First-principles data

## amorphous In-Zn oxide (In:Zn = 2:1), Zn atom (bonded to 4 O at 1.91 to 1.98 Å), defect-free, quenched sample 2
LAK on r²SCAN geometries results
remark: such values missed their lab check; a learned potential made the glass
C_Q(⁶⁷Zn): 13.2 MHz

## the reaction cyclo[C(CH2CH3)CH2CH2CHCHCH]* → cyclo[C(CH2CH3)CH2CHCHCHCH]* + H* on Mo(110)
RPBE//rev-vdW-DF2 results
remark: not checked against measurements
ΔE<sub>rxn</sub> (species adsorbed separately): -0.50 eV

## clean (0001) surface of ruthenium, reaction Hf(NMe2)4 → Hf(NMe2)3* + NMe2* (Hf(NMe2)4 = tetrakis(dimethylamido)hafnium) at a full inhibitor layer of methoxytrimethylsilane (bound by SiMe3(OMe) → SiC4H11O* + ½ H2; 2.5 per nm²), less one molecule per cell,, surface cell area 1.57 nm²
rev-vdW-DF2//r²SCAN+rVV10 results
remark: not checked against measurements; from a constrained structure, not a true saddle
ΔE‡ relative to the separated reactants: -0.59 eV
transition-state energy relative to the adsorbed state: 0.34 eV
E<sub>TS</sub>(inhibited) − E<sub>TS</sub>(uninhibited), each at its best site: 1.97 eV

## the product complex of the gas-phase ligand exchange MoO2Cl2 + Zn(C2H5)2 → MoO2(C2H5)Cl + Zn(C2H5)Cl, singlet
ωB97X-D3(BJ) results
distance between the Mo and Cl atoms whose bond is broken in the reaction: 2.78 Å
Mayer bond order (MBO) of the Mo–Cl bond cleaved during the reaction: 0.40
distance between the Zn and C atoms whose bond is broken in the reaction: 4.11 Å
Mayer bond order (MBO) of the Zn–C bond cleaved during the reaction: 0.00
Mo–C distance (bond formed in the reaction): 2.10 Å
MBO(Mo–C) for the bond formed during the reaction: 1.06

## α-cristobalite SiO2(101) with 4.9 single silanols per nm², etch step (*O)3SiH + HF(g) + H2O(g) → (*O)2SiHF + *OH + H2O(g) (HF breaking the Si-O back bond, with H2O as the proton's relay), 1.63 nm² cell
rev-vdW-DF2//r²SCAN+rVV10 results
remark: not checked against measurements; a better way to the gas may need less
desorption energy of the gas-phase product: 0.49 eV

## second intermediate in the aqueous cleavage of the Si-O bond of Si(OSiH3)F2-OSiH3 (a cluster model of SiO2) by acid hydrolysis with H3O⁺, 3 further explicit waters, etchant at 1 mol/L, associative path; at this point: adduct
ωB97M-V/SMD//B3LYP-D4 results
Si-O WBO (bond to leaving group): 0.41
charge of the central Si in Knizia's intrinsic atomic orbital scheme: 2.00 e
IAO charge on the leaving O: -0.83 e

## amorphous InGaZnO4 (cooled at 3 K/ps), O atom (bonded to 1 In, 2 Ga and 1 Zn; to 1 In, 1 Ga and 1 Zn without the defect; 2.48 Å from the defect) at an O vacancy holding two H (charge 0; as two H on metals; the missing O was bonded to 3 Ga; nearest metals Ga at 1.6 Å, Ga at 2.1 Å, Ga at 2.8 Å, Ga at 2.9 Å and Zn at 3.3 Å)
DFT (r2SCAN) results
remark: not checked against measurements; a learned potential made the glass; includes a lasting rearrangement of the glass; with the core hole its sign may differ
initial-state O 1s core-level binding energy shift relative to the O average in the defect-free film: -0.02 eV
initial-state oxygen 1s core-electron binding energy minus that of the same atom without the defect: -0.20 eV

## polar orthorhombic (Pca21) HfO<sub>2</sub> with Mg on 3.12% of the cation sites and compensating vacancies on 1.56% of the O sites, (111)-oriented film at 0% epitaxial strain, biaxial, one Hf<sub>31</sub>MgO<sub>63</sub> special quasirandom structure, uniform switching through the t-phase
r²SCAN+rVV10 results
remark: not checked against measurements; the tetragonal structure is distorted
polarization switching barrier: 67.7 meV per formula unit
energy of the switched state referenced to the as-built state, dopants staying on the same sites: 9.6 meV per formula unit
c-axis spontaneous polarization, half the polarization change on switching: 50.1 μC/cm²
out-of-plane component of the spontaneous polarization (P<sub>s</sub>): 29.2 μC/cm²